Formula  Space group  Case  Theory  Remark  Result
aqueous In–N oxidation reaction between H$_{2}$O$_{2}$ and the In(OH)$_{2}$(H$_{2}$O)–NH$_{2}$ molecular cluster model of InN  -  3 further explicit waters, etchant at 1 mol/L, multistep oxidation  ωB97M-V/C-PCM//B3LYP-D4  this method missed its lab check; probably too high, as this functional overestimates saddles with a long O-O bond; the metal has fewer neighbors than in many solids, so may react far more easily than its film; the metal may hold too few waters; ωB97M-V's barriers on metals are below measured ones  Gibbs free energy of activation ΔG‡ at 25 °C for the greatest climb from the reactants or any previously reached minimum 146.5 kJ mol⁻¹; log10(k$_{Eyring}$/s⁻¹) per bond at 25 °C with 1 mol/L etchant -12.9
gaseous Si(nPr)Cl  -  name: chloro(propyl)silicon  CCSD(T)//ωB97X-D3(BJ)  -  EA_adiab 0.93 eV
β-Si3N4(0001) with 6.0 F and 6.0 NH per nm²  -  recoil ejection of SiF from the surface, kick 25° from the outward normal at a random open azimuth to the group SiF as a whole, which has 3 Si-N bonds to the surface and whose Si lies 1.28 Å below the highest atom, 1.50 nm² cell at 0 K, one trajectory after a recoil of 21.89 eV  r2SCAN molecular dynamics  -  maximum displacement magnitude among slab atoms when the SiF has just cleared the surface 2.03 Å
adsorbed AsH$_{3}$ on unpassivated Ge(100) with a p(2×2) buckled-dimer reconstruction  -  coverage 0.78 per nm², intact  ωB97M-V//r2SCAN+rVV10  the same calculation in r2SCAN+rVV10 missed its lab check; at best metastable, as a reacted form is lower in r2SCAN+rVV10  E$_{ads}$ (negative for stable adsorption) -0.83 eV
uncovered (110) face of molybdenum  -  Cl atom (bonded to Si, and to Mo of the surface; one of 3 alike) of intact adsorbed SiCl4, coverage 0.89 per nm²  PBEsol ΔSCF on r2SCAN+rVV10 geometries  its lab check passed, but had no case like this; at best metastable, as a reacted form is lower  binding energy E$_{b}$ of the chlorine 2p3/2 level with respect to the Fermi energy after calibration to one experimental line 200.69 eV
β-ZrF$_{4}$(100) bearing one additional ZrF$_{4}$ unit  -  reaction Zr* + PMe3(g) → Zr(PMe3)* at the added Zr atom (originally bonded to 6 F), 1.54 nm² cell  HSE06-D3(BJ)//r2SCAN+rVV10  not checked against measurements; a state may be metastable  reaction energy ΔE for taking up the ligand -1.53 eV
lone molybdenum adatom on otherwise adsorbate-free β-Mo$_{2}$N(001)  -  unreacted with the surface  GGA-PBEsol  the same calculation in r2SCAN+rVV10 missed its lab check  adsorption energy relative to the isolated gas-phase atom (positive = exothermic) 4.87 eV
an antiparallel bilayer of HfSe2 sliding from AbC AcB to AbC BaC stacking  -  at +2% biaxial strain, sites lettered from the bottom, anions in capitals  r2SCAN+rVV10  this method missed its lab check  shear soliton width (Frenkel-Kontorova model) 4.61 nm
sinoite (Si$_{2}$N$_{2}$O)  -  H–vacancy complex ($\mathrm{H_{i}}$–$\mathrm{V_{N}}$), charge +1, spin 1/2, about C1 symmetry, nucleus: Si with 1 H at 1.55 Å, 1 O at 1.59 Å and 2 N at 1.69 to 1.71 Å, 3.52 Å from the atom with the most spin, mean of 2 alike  PBEsol on HSE06 geometries  this charge is never the stable one  site spin magnetisation (Voronoi-cell integration) 0.110 electrons
NiSi  Pnma  freestanding 1.67 nm (001) film, 24 atomic layers, both faces Si-terminated and cut 0.59 Å above the next Ni layer  PBEsol on rescaled r2SCAN geometries  not checked against measurements  excess energy with respect to bulk at 0 K 0.190 eV/atom; excess energy normalized by the nominal surface area at 0 K 2.15 J/m^2
adsorbate-free Si(001)-(2×1)  -  reaction SiH4(g) → SiH3* + H* (dissociative adsorption) at neighbouring atoms of two dimers in one row (bare Ge and bare Ge), 2.36 nm² cell  r2SCAN+rVV10  a state with two lone dangling bonds may have a lower, spin-polarized form  new Si-Ge bond length in the product 2.37 Å; new H-Ge bond length in the product 1.53 Å
dissociative ionization of gaseous Ge(SH) by electron impact yielding Ge⁺ + SH + 2 e⁻  -  -  CCSD(T)//ωB97X-D3(BJ)  not checked against measurements  thermochemical threshold at 0 K 11.06 eV
single gas-phase pair of neutral Ge and Lu atoms  -  lowest electronic state found, the interaction energy over the bare nuclei's repulsion  scalar-relativistic r2SCAN  not checked against measurements  φ(r = 0.8 Å) 0.0111; φ(r = 0.9 Å) 0.00760; φ(r = 1 Å) 0.00529; φ(r = 1.1 Å) 0.00369; φ(r = 1.2 Å) 0.00256; φ(r = 1.3 Å) 0.00177
Mg at the Σ5 (210)[001] symmetric tilt grain boundary in fcc Cu  -  substituting for Cu, 1.17 solute atoms per nm²  PBEsol + Landauer transport  the same calculation in r2SCAN missed its lab check on pure metals' clean boundaries; may not be converged  ΔRA relative to the clean boundary 0.011 fΩ m²; ASR (area-specific resistance) 0.150 fΩ m²; mean electron reflectivity 14.8 %; G/A (Landauer) 0.9875 ×10¹⁵ S/m²
HfZrO$_{4}$  Pc  Cu dopant on a Hf site ($\mathrm{Cu_{Hf}}$), net spin 1 μB at charge -2 and 0 μB at charge -3  HISS  such values missed their lab check  E$_{em}$^vert (e⁻ capture, initial q = -2) 0.73 eV; vertical optical ionization energy, electron to the conduction band, initial charge state -3 3.11 eV
amorphous SiO2 with 4.1 OH per nm²  -  Hf(NO3)4 adsorbed on a full inhibitor layer of (dimethylamino)trimethylsilane (bound by SiMe3(NMe2) + H* → SiC3H9* + C2H7N; 2.8 per nm²), less one molecule per cell,, 1.45 nm² cell  transition-state theory on ωB97M-V//r2SCAN+rVV10  not checked against measurements; one patch of a glass that a learned potential made; the slab has a lower form; with estimated vibrations  Arrhenius activation energy of molecular desorption at 250 °C 1.04 eV; log10 of the molecular desorption rate constant in s⁻¹ at 150 °C 7.7; log10 of the molecular desorption rate constant in s⁻¹ at 250 °C 10.1; log10 of the molecular desorption rate constant in s⁻¹ at 350 °C 11.7
a-InGaZnO (In:Ga:Zn = 5:1:3)  -  In atom (with a share of the trapped electrons; neighbours O at 2.22, 2.22, 2.24 and 2.24 Å; nearest metal In at 2.75 Å; 3.97 Å from the defect) at interstitial H (charge -1; as a hydroxyl; nearest metals Zn at 2.6 Å, In at 2.6 Å, Zn at 3.0 Å, In at 3.0 Å and In at 3.2 Å)  LAK on r2SCAN geometries  such values missed their lab check, which had only other elements; a learned potential made the glass; it may ionize in a larger cell; metals trap two of the electrons, and in HSE06 such forms are almost never as stable as charge +1; includes a lasting rearrangement of the glass  ¹¹⁵In NQCC (C_Q) -165 MHz; asymmetry parameter of the nuclear quadrupole interaction 0.72
Mo$_{3}$Si  Pm$\bar{3}$n  freestanding 0.78 nm (110) film, 9 atomic layers, both faces Si-terminated, 300 K, current along [1-10]  r²SCAN  not checked against measurements  ballistic conductance per unit width 5.04 G₀/nm; ballistic electrical conductance divided by cross-section area 0.502 ×10¹⁵ S/m²; Sharvin conductance per unit area relative to the bulk value 0.642; electrical conductivity normalized to the bulk value for the same constant relaxation time 0.407
ZrB$_{2}$  P6/mmm  Mo dopant on a Zr site ($\mathrm{Mo_{Zr}}$), rich limits set by the pure elements or spontaneous vacancies, ignoring other compounds  PBEsol on r2SCAN geometries  not checked against measurements; may not be converged with the cell's size  Mo impurity formation energy in the Zr-rich limit, referenced to bulk Mo 2.39 eV; Mo impurity formation energy in the B-rich limit, referenced to bulk Mo -0.86 eV
bare C54-TiSi2(001)  -  surface Ti atom (bonded to 8 Si, and to Cl of the adsorbate; 0.1 Å above the adsorbate-free surface's top heavy atom) beside intact adsorbed HfCl4, coverage 0.64 per nm²  r2SCAN ΔSCF on r2SCAN+rVV10 geometries  its lab check passed, but had no case like this; the thin slab distorts; the surface is metastable, as it has a lower form; partly dissociated, with a bond stretched by over 18%; its calibration, in a metal, may not carry over  binding energy E$_{b}$ of the titanium 2p3/2 level with respect to the Fermi energy after calibration to one experimental line 454.11 eV
gaseous GeCl2(NMe2)2⁺  -  doublet, cation of: dichlorobis(dimethylamino)germane  ωB97X-D3(BJ)  -  nitrogen–germanium–nitrogen angle 108 deg
cyclo[C(CH$_{2}$)CCHCHCH]_ads → cyclo[C(CH)CCHCHCH]_ads + H_ads at the platinum (111) surface  -  -  rev-vdW-DF2  -  carbon-hydrogen distance in the activated complex (bond being broken) 1.54 Å; magnitude of the TS imaginary frequency with the slab atoms held fixed 766 cm-1; net adsorbate charge at the transition state from Bader analysis -0.09 e; change in forward activation energy on including zero-point energy -0.15 eV
one Sc atom on defect-free freestanding single-layer 1T-PtS$_{2}$  -  where it lands  r2SCAN+rVV10  -  electrons lost by Sc according to Bader charge analysis 1.74 e; Hirshfeld atomic spin moment, Sc 0.03 μ_B; total magnetic moment 1 μ_B; nearest-neighbor Sc–S distance 2.41 Å; nearest-neighbor Sc–Pt distance 2.63 Å
gas-phase reaction ReCp(CO)2(PF3) → ReCp(CO)2 + PF3  -  -  a collision-limit estimate on r2SCAN-D4//PBE0-D3(BJ)  not checked against measurements  upper-bound log10 k(p→∞) at 200 °C, with k in s⁻¹ -13.3; upper-bound log10 k(p→∞) at 300 °C, with k in s⁻¹ -7.7; upper-bound log10 k(p→∞) at 400 °C, with k in s⁻¹ -3.8
aqueous cleavage of the Si-O bond of SiF2-O in the ring SiF2O(SiH2O)2 (a cluster model of strained SiO2) by acid hydrolysis with H3O⁺  -  3 further explicit waters, etchant at 1 mol/L, associative path  LC-ωPBE-D3(BJ)/SMD//B3LYP-D4  this method missed its lab check; the change with temperature is unreliable; probably too high, as the hydronium must stay beside the bond  log10(k$_{Eyring}$/s⁻¹) per bond at 80 °C with 1 mol/L etchant 0.2; log10(k$_{Eyring}$/s⁻¹) per bond at 160 °C with 1 mol/L etchant 0.8
TaN  P$\bar{6}$m2  diffusion of interstitial H  r2SCAN+rVV10 on rescaled r2SCAN geometries  not checked against measurements  migration energy for three-dimensional diffusion excluding zero-point energy 2.59 eV; E$_{m}$ for 3D diffusion (incl. r2SCAN ZPE) 2.58 eV
second intermediate in the aqueous cleavage of the Si-N bond of Si(NHSiH3)3-NH2 (a cluster model of silicon nitride) by H3PO4 with H3O⁺  -  3 further explicit waters, etchant at 1 mol/L, its parts already together, associative path; at this point: adduct  ωB97M-V/SMD//B3LYP-D4  -  Wiberg bond order (WBO) of the silicon–nitrogen bond to the leaving group 0.43; IAO net charge q(Si) of the central atom 1.72 e; q$_{IAO}$(leaving N) -0.77 e; Wiberg bond order (WBO) of the new silicon–oxygen bond 0.51
the gas-phase reaction ReF2 → ReF + F  -  -  PBE0-D3(BJ)  -  Re-L bond length in the reactant (L = leaving ligand, bound through F) 1.913 Å; cumulative Wiberg-Mayer bond order of the leaving ligand to the remaining fragment 0.65; relaxed bond force constant k$_{relaxed}$ for the bond that dissociates 406 N/m; Bader fragment charge of the leaving ligand before dissociation -0.70 e; non-ZPE-corrected dissociation energy to fragments in their unrelaxed geometries 566 kJ mol⁻¹
a-InGaZnO$_{4}$ (low density, 5.53 g/cc)  -  Ga atom (bonded to 4 O; 3.23 Å from the defect) at interstitial H (charge -1; as a hydroxyl; nearest metals In at 2.5 Å, Ga at 2.5 Å, Ga at 2.6 Å, Zn at 2.6 Å and In at 3.1 Å)  LAK on r2SCAN geometries  such values missed their lab check; a learned potential made the glass; metals trap two of the electrons, and in HSE06 such forms are almost never as stable as charge +1; includes a lasting rearrangement of the glass  ⁷¹Ga C_Q 10.1 MHz
GaN  -  vacancy–S complex ($\mathrm{V_{N}}$–$\mathrm{S_{N}}$), charge 0, atom: N with 4 Ga at 1.90 to 1.99 Å, 3.4 Å from the defect  r2SCAN ΔSCF  such values missed their lab check  N 1s core-level binding energy shift from the defect-free crystal -0.53 eV; initial-state term of ΔE$_{B}$(N 1s) (defective minus perfect crystal) -0.36 eV; final-state contribution to the N 1s core-level shift relative to the perfect crystal -0.17 eV
adsorbed ScHI$_{2}$ on Al/Sc-terminated Al$_{3}$Sc(111)  -  -  r2SCAN+rVV10//rev-vdW-DF2  the same calculation in rev-vdW-DF2 missed its lab check  formation energy with Sc(s), HI(g) and H$_{2}$(g) as reference states -5.78 eV
5-layer stack of BN in Ab Ca Bc Cb Bc stacking  -  sites lettered from the bottom, anions in capitals  rev-vdW-DF2  not checked against measurements  valence band maximum with respect to the top-surface vacuum level -6.036 eV; energy of the conduction band bottom with the top-side vacuum level set to zero -1.874 eV